Computed values

When ZrNb$_3$ [P2/m, No. 10] is calculated with RPBE, the N(E) within ~0.2 eV of E$_F$ is 1.520 states/eV per atom and the Fermi-surface average of v$_F$ is 3.502 10⁵ m/s.

When nickel selenide [F-43m, No. 216] (on the lattice of CuSe) is calculated with WC, the N(E) within ~0.2 eV of E$_F$ is 1.113 states/eV per atom, the Fermi-surface average of v$_F$ is 4.827 10⁵ m/s and the highest spin magnetic moment among all atomic sites is 0.000 Bohr magnetons.